crystal	space group	case	method	remark	result
gas-phase dissociative ionization e⁻ + C3H8 → nPr⁺ (rearranged) + H + 2 e⁻	-	parent molecule: propane	B2GP-PLYP-D3(BJ)//ωB97X-D3(BJ)	this method's mean absolute error is over its lab check's limit	thermodynamic threshold (T = 0 K) 11.39 eV
clean GaN(10-10) surface	-	O atom (in C2H5O; bonded to C, and to Ga of the surface) of reacted EtOH (split into C2H5O (on Ga) and H (on N)), adsorbate coverage of 1.01 per nm²	r2SCAN on r2SCAN+rVV10 geometries	other products may be lower	Bader effective charge of oxygen in the ground state -1.22 e; Bader charge of O with the core hole (hole charge included) -0.71 e; adsorbate Bader electron gain in the core-hole state (overstates charge transfer) 0.26
pseudomorphic Zr overlayer on bare TiN(111)-Ti	-	-	rev-vdW-DF2	the same calculation in r2SCAN+rVV10 missed its lab check on wetting; the slab's magnetism may be an artefact; a layer relaxed to another structure in this method	ΔE per atom for adding monolayer 1 from unstrained bulk metal (< 0 for wetting) -0.19 eV; layer 2 addition energy per atom, relative to the equilibrium bulk metal 0.12 eV; Δγ for the first monolayer, bulk-metal reference -0.39 J/m^2; adsorption energy per atom of the first monolayer, free-atom reference (positive = exothermic) 6.54 eV
hydrogenated amorphous carbon (a-C:H) with 36% H (modelled as C96H54)	-	one Ar atom, at one cell's bottleneck, in a ring of 24 C atoms, centred 1.72 Å from the nearest atom of the undisturbed glass, closest contact Ar to H 2.09 Å, at the transition state	r2SCAN+rVV10	the glass is a bond-switching model	Ar Bader charge -0.02 e; Δr_max of the host atoms 0.66 angstrom; deformation energy of the glass 0.62 eV
Cu_Mo defect in a free-standing 2H-MoTe2 monolayer	-	-	dielectric-dependent range-separated hybrid r2SCAN	-	equilibrium charge state at midgap 0.00 e; highest accessible stable charge state q 1 e; lowest stable charge state -2 e
first transition state in the aqueous cleavage of the Si-Cl bond of Si(OSiH3)(OH)2-Cl (a cluster model of SiO2 with leftover Cl) by HF	-	3 further explicit waters, etchant at 1 mol/L, associative path; at this point: Si-F forms and 2 H transfers	B3LYP-D4/C-PCM	-	Si(central)–Cl(leaving) bond length 2.130 angstrom; magnitude of the imaginary wavenumber 213 cm⁻¹; interatomic distance r(Si-F) for the developing bond 2.254 angstrom; ∠(incoming group···central atom–leaving group) 176 deg
gallium zinc oxide (amorphous, 1 Ga per 1 Zn)	-	O atom (bonded to 1 Ga and 2 Zn at 1.81 to 1.92 Å), defect-free quenched configuration #2	HSE06 on r2SCAN geometries	such values missed their lab check; a learned potential made the glass; the sign means little, as η is near 1	¹⁷O NMR quadrupolar coupling parameter C_Q 4.60 MHz
bare TiN(100)	-	MoO2Cl2 adsorbed on a full inhibitor layer of 1,3-dimethylimidazol-2-ylidene (bound by IMe → C5H7N2* + ½ H2; 3.4 per nm²), less one molecule per cell,, 1.78 nm² cell	transition-state theory on optB88-vdW//r2SCAN+rVV10	not checked against measurements; its electronic state is in doubt; with estimated vibrations	activation energy for molecular desorption from the Arrhenius equation at 400 °C 4.29 eV; lg(k_des/s⁻¹), molecular desorption, T = 250 °C -22.3; lg(k_des/s⁻¹), molecular desorption, T = 400 °C -13.0; lg(k_des/s⁻¹), molecular desorption, T = 550 °C -7.2
amorphous-phase InGaZnO4	-	Zn atom (bonded to 4 O; 2.95 Å from the defect) at an O vacancy (charge +2; the missing O was bonded to 1 In, 1 Ga and 1 Zn; nearest metals In at 2.1 Å, Zn at 2.2 Å, Ga at 2.4 Å, Zn at 2.9 Å and Zn at 3.0 Å)	r2SCAN	not checked against measurements; a learned potential made the glass; without the cell's charged background, about 0.2 eV higher per unit of positive charge; with the core hole its sign may differ	initial-state contribution to the Zn 1s binding energy shift from the average over Zn atoms in the defect-free film 0.10 eV; Zn 1s binding energy shift without final-state effects, relative to the same atom in the absence of the defect 0.13 eV
zincite (zinc oxide)	-	Sb-on-Zn substitution, charge +2, spin 1/2, about C3v symmetry, nucleus: Zn with 4 O at 1.93 to 2.11 Å, 3.31 Å from the atom with the most spin, mean of 3 alike	PBEsol on HSE06 geometries	this charge is never the stable one; the isotropic part lacks core polarization	isotropic hyperfine coupling constant of ⁶⁷Zn -0.21 MHz; ⁶⁷Zn anisotropic hyperfine constant b (A∥ = a + 2b) 0.40 MHz
O_Si defect 5.4 Å beneath the Sc-terminated (010) surface of ScSi	-	axes c < a < b, O relaxes off the site	BEEF-vdW on rescaled rev-vdW-DF2 geometries	the same calculation in rev-vdW-DF2 missed its lab check on pure metals	substitution energy ΔE_sub (O reservoir: H2O gas minus H2, Si reservoir: solid Si) 0.17 eV
OH-terminated α-cristobalite SiO2(101) bearing 4.9 single Si–OH groups per square nanometer	-	O atom (in a molecule with no bond to the surface; bonded to H and C; accepting 2 H bonds from O, donating an H bond to O) of intact adsorbed BuOH, adsorbate coverage of 0.61 per nm²	r2SCAN ΔSCF on r2SCAN+rVV10 geometries	its lab check passed, but had no case like this	EB(O 1s) (adsorbate-free surface E_vac = 0, calibrated to one experimental line) 538.77 eV; O 1s CLS relative to the substrate component 0.80 eV; O 1s core-level shift excluding final-state screening, relative to the same line of the substrate 0.59 eV; final-state relaxation term in BE(O 1s) − BE(substrate O 1s) 0.21 eV
amorphous SiBCN with 8% H (modelled as Si28B24N54C8H10)	-	one N2 molecule, at one cell's lowest site, centred 3.09 Å from the nearest atom of the undisturbed glass, closest contact N to H 2.66 Å	rev-vdW-DF2 on r2SCAN+rVV10 geometries	not checked against measurements; the glass is a bond-switching model; bonds of the glass change; for the intact gas, which may also react with the glass; counted from a lower form of the glass	incorporation energy E_inc (free-gas reference, negative means bound) -0.29 eV
gaseous SnF2I	-	name: difluoroiodotin	PBE0-D3(BJ)//ωB97X-D3(BJ)	not checked against measurements; probably a little low, as the bonds to iodine come out too short	vertical electron affinity 3.26 eV; VDE (anion) 4.15 eV
otherwise Cl-covered Si(001)-2×1 with rebonded SB steps	-	reaction Br* + H* → HBr(g) (recombinative desorption) at two neighbouring rebonded atoms at a step's foot (Si-Br and Si-H), 4.73 nm² cell	transition-state theory on RPBE//r2SCAN+rVV10	r2SCAN+rVV10 missed its lab check on barriers; the products lie above the transition state; the saddle may be that of another motion	log10[k(400 °C)/s⁻¹] -5.9; log10[k(600 °C)/s⁻¹] -1.3; log10[k(800 °C)/s⁻¹] 1.6; log10[k(1000 °C)/s⁻¹] 3.6
the reaction NH* + O* → OH* + N* on Al/Ni-terminated NiAl(110)	-	-	harmonic transition-state theory on rev-vdW-DF2	this method missed its lab check on barriers	log10 of the forward rate coefficient in s⁻¹ per surface site at 200 °C, for unit coverages of the reactants -3.1; log10 of the forward rate coefficient in s⁻¹ per surface site at 300 °C, for unit coverages of the reactants -0.2; log10 of the forward rate coefficient in s⁻¹ per surface site at 400 °C, for unit coverages of the reactants 1.8; log10 of the site-normalized backward rate constant in s⁻¹ at unit coverages, 300 °C 5.7
carbon (C)	Fd-3m	under uniaxial tension along [210], all other stress components relaxed	r2SCAN	past the first instability in r2SCAN	length of the most stretched C–C bond at 20% tensile strain 1.752 angstrom; length of the most stretched C–C bond at 22.5% tensile strain 1.784 angstrom; length of the most stretched C–C bond at 25% tensile strain 1.818 angstrom; length of the most stretched C–C bond at 27.5% tensile strain 1.853 angstrom; length of the most stretched C–C bond at 30% tensile strain 1.889 angstrom
clean RuAl(110) surface	-	C atom (in C5CrO5; bonded to O and Cr, and to 2 Ru and Al of the surface; one of 2 alike) of reacted Cr(CO)6 (split into C5CrO5 (on Al and Ru) and CO (on Al and Ru)), adsorbate coverage of 1.00 per nm²	r2SCAN ΔSCF on r2SCAN+rVV10 geometries	not checked against measurements; other products may be lower	ΔBE(C 1s) vs. C bonded to O and Cr in Cr(CO)6(g), bare-surface work function added -3.83 eV; initial-state part of the C 1s shift (relative to C bonded to O and Cr in gaseous Cr(CO)6, after adding the adsorbate-free surface's work function) -0.62 eV; final-state (screening) part of the C 1s shift (relative to C bonded to O and Cr in gaseous Cr(CO)6, after adding the adsorbate-free surface's work function) -3.21 eV
a free-standing (011) film of 8 cation layers cut from polar orthorhombic (Pca21) Hf0.5Zr0.5O2	-	polar axis c, Hf and Zr in alternate planes, with 3 × (O replaced by NH) on each face per 37 Å² cell	HSE06 on r2SCAN+rVV10 geometries	not checked against measurements; it may have no barrier to the lower form; sensitive to the arrangement of H; only metastable; the k-mesh can miss a band edge	electron affinity χ of the positively poled surface, referenced to the bulk conduction band minimum -0.12 eV; electron affinity E_vac − EC (bulk EC, surface with negative bound polarization charge) 0.71 eV
AlCl3 adsorbed on OH-terminated amorphous HfO2 (6.7 OH nm⁻²)	-	molecular adsorbate, areal density 0.84 nm⁻²	r2SCAN+rVV10	one small patch, and a learned potential made the glass; a bond of the surface opens	shortest bond length between an Cl atom of the adsorbate and an Hf atom of the surface 3.03 angstrom; shortest bond length between an Al atom of the adsorbate and an O atom of the surface 1.75 angstrom; O-H(surf)···Cl hydrogen bond length (shortest, H···Cl) 2.12 angstrom; largest change in Al-Cl bond length on adsorption 0.109 angstrom
Rh	Fm-3m	in shear on (110) along [001], other stresses relaxed	r2SCAN	run without spin, though a magnetic state lies lower at the highest stress; past the first instability in r2SCAN	shortest Rh–Rh bond length at peak stress among bonds present in the unstrained crystal 2.51 angstrom; length of the longest original Rh–Rh bond at the stress maximum 3.05 angstrom
aqueous-phase Si–Cl scission of SiCl3-Cl by HF	-	1 M etchant, 3 more waters treated explicitly, associative channel	LC-ωPBE-D3(BJ)/SMD//B3LYP-D4	this method missed its lab check	complexation free energy at 25 °C (reactant complex minus separated reactants) 34.4 kJ mol⁻¹; ΔG‡(TS1) relative to separated reactants (Si–F formation + 2 H transfers, 25 °C) 61.8 kJ mol⁻¹; Gibbs free energy of the intermediate (adduct) relative to the separated reactants at 25 °C 3.9 kJ mol⁻¹; Gibbs free energy of TS2 (Si–Cl bond cleavage) relative to the separated reactants at 25 °C 19.2 kJ mol⁻¹; G_rel of the product complex (25 °C, reference: infinitely separated reactants) -2.4 kJ mol⁻¹
antiparallel bilayer of CdI2-type CaCl2 on InSe with its upper layer shifted 5/12 of the cell's long diagonal from AbbA AcB stacking	-	sites lettered from the bottom, anions in capitals, strained to a common lattice, AbbA BaC is at 1/3	r2SCAN+rVV10	not checked against measurements	total energy relative to the AbbA BaC-stacked bilayer 10.46 meV per unit cell; distance from the top atomic plane of the lower layer to the bottom atomic plane of the upper layer 3.157 angstrom; electrostatic potential difference (vacuum above minus vacuum below) 54.4 mV
bare (111) face of Pt	-	one impact of a neutral 6.8 eV Xe atom, impact at 45° to the surface normal on a slab at 0 K, incoming line at perpendicular distances of 0.92 and 1.05 Å from two uppermost Pt atoms, depth positive below the highest host atom and negative above	r2SCAN molecular dynamics	one trajectory, not a mean	lattice kinetic energy of the slab at time 357.1 fs 1.58 eV
dissociation of surface-bound cyclo[CCHCHCHCH] into cyclo[CCCHCHCH]* and H* on CoSi2(111) terminated by Si	-	-	r2SCAN+rVV10//rev-vdW-DF2	not checked against measurements	energy change of the surface reaction, each species adsorbed on its own 0.01 eV
a-Al2O3 with a surface OH coverage of 7.2 per nm²	-	tetrakis(dimethylamido)molybdenum adsorbed on a full inhibitor layer of bis(dimethylamino)dimethylsilane (bound by SiMe2(NMe2)2 + H* → SiC4H12N* + C2H7N; 1.8 per nm²), less one molecule per cell,, 1.11 nm² surface unit cell, gas-phase pressure of 10 Pa	transition-state theory on HSE06-D3(BJ)//r2SCAN+rVV10	not checked against measurements; its electronic state is in doubt; one patch of a glass that a learned potential made; the slab has a lower form; with estimated vibrations	log10 of the equilibrium site occupancy (fraction of sites) by the intact molecule at 250 °C, neglecting reactions -6.1
aqueous-phase hydrolysis of the Si–O linkage in Si(CH3)3-OSiH3, a cluster mimicking a low-dielectric-constant organosilicate, with the assistance of NH3	-	3 additional explicit water molecules, 1 M etchant, direct pathway without adduct formation	LC-ωPBE-D3(BJ)/SMD//B3LYP-D4	this method missed its lab check	ΔG‡ at 25 °C (maximum rise in G from the reactants or any prior minimum) 93.9 kJ mol⁻¹; common logarithm of the transition-state theory (TST) rate per bond per second in 1 molar etchant at 25 °C -3.7
gas-phase reaction Li(NEt2) → LiH + EtN=CHMe	-	-	transition-state theory on ωB97M(2)//PBE0-D3(BJ)	not checked against measurements; the saddle lies below the separated products	log10(k∞/s⁻¹) at 200 °C 2.8; log10(k∞/s⁻¹) at 300 °C 5.4; log10(k∞/s⁻¹) at 400 °C 6.7
oxygen vacancy in amorphous In–Ga–Zn–O (In:Ga:Zn = 1:3:2)	-	structure 5, 168 atoms per cell	DD-PBE0 + transition-state theory with r2SCAN prefactors	a learned potential made the glass; not checked against measurements	activation energy of the defect diffusion coefficient, charge +2, 100–400 °C 1.70 eV; log10 of the pre-exponential factor of the diffusion coefficient in cm²/s, q = +2, from 100 to 400 °C -0.7
adsorbed H2O2 on an isolated S-deficient MoS2 monolayer, one out of every 16 upper-face S atoms being absent	-	molecular adsorbate, areal density 0.72 nm⁻²	r2SCAN+rVV10	at best metastable, as a reacted form is lower in r2SCAN+rVV10	shortest H-bond distance r(H···S), adsorbate O-H donor 2.60 angstrom; largest change in O-H bond length on adsorption 0.005 angstrom; largest O-O bond length change upon adsorption 0.001 angstrom
gaseous ScCl2⁻	-	singlet, anion of: scandium dichloride	ωB97M-V//ωB97X-D3(BJ)	-	singlet-to-triplet electronic energy change 0.40 eV
CuCl···H2O2 precursor complex on the gas-phase protolysis pathway to Cu(OOH) + HCl	-	spin multiplicity 1	ωB97X-D3(BJ)	-	distance between the Cu and Cl atoms whose bond is broken in the reaction 2.08 angstrom; Mayer bond order of the reaction's scissile Cu–Cl bond 0.97; distance between the H and O atoms whose bond is broken in the reaction 0.97 angstrom; Mayer bond order of the reaction's scissile H–O bond 0.95; r(Cu–O) for the bond made in the reaction 1.98 angstrom; Mayer bond order for the copper–oxygen bond established in the course of the reaction 0.35